First-principles data

ZrTiO4 [Cmmm], +0.75% uniaxial strain along [010] | DFT-PBEsol | cell length a: 6.646 Å | lattice parameter b: 6.757 Å | length of lattice vector c: 3.101 Å | volumetric mass density: 4.844 g/cc | average distance from each atom to its closest neighbor: 1.988 Å | d$_{min}$(Ti–first shell): 1.955 Å; vs experimental value: unstrained ZrTiO4 (orthorhombic, Pbcn): density 5.15 g/cm³ (theoretical density from unit cell)
O$_{8}$PbSiSn$_{2}$ [P2] | SevenNet-0 (machine-learned potential) | G$_{Hill}$: 61.23 GPa | Young's modulus (Voigt–Reuss–Hill average): 164.7 GPa | Poisson's ratio (Voigt–Reuss–Hill average): 0.345 | longitudinal acoustic velocity (polycrystalline average): 6.016 km/s | polycrystalline shear wave velocity: 2.925 km/s | elastic Debye temperature θ$_{D}$: 432.1 K